compound  symmetry  case  measured  method  remark  result
SrIrGe₃  Fmm2  -  -  PET-MAD-S 1.6 (machine-learned potential)  -  volume 20 Å³/atom
ullmannite-type IrBiS  -  -  -  PET-OMAD-S (machine-learned potential)  -  shear modulus (Hill average) 78.46 GPa; Young's modulus (Hill average) 198.1 GPa; elastic constant C11 267.1 GPa; elastic constant C12 74.89 GPa; elastic constant C44 68.48 GPa; Poisson's ratio (Hill average) 0.262
YCuSe₂  P3m1  -  -  SCAN  doubtful: it includes the strain energy of another functional's geometry  energy of formation -1.4 eV/atom
rhombohedral LaAlO₃  -  uniaxial strain ∥ [11̄00]: -1.2%  unstrained LaAlO3 (perovskite, R-3c): band gap 5.6 eV  r2SCAN50+SOC  -  calculated band gap 8.4 eV
LiMn3S4F2  P-3m1  -1% uniaxial strain along [11-20]  -  r2SCAN+rVV10  -  volume 16 Å³/atom
MgCd₃Se₂Te₂  Cmm2  -  -  PBEsol+D3  -  hole mass (harmonic mean over directions) 0.240 m_e
PdPt₃Ag₄  C222  -  -  PET-MAD-S 1.6 (machine-learned potential)  -  transverse speed of sound in a polycrystal 1.650 km/s; elastic Debye temperature 219.2 K
SrTiO₃  Pnma  constrained to the CaTiO₃ lattice  -  r2SCAN  -  highest zone-centre vibration of the computed cell 918.1 cm⁻¹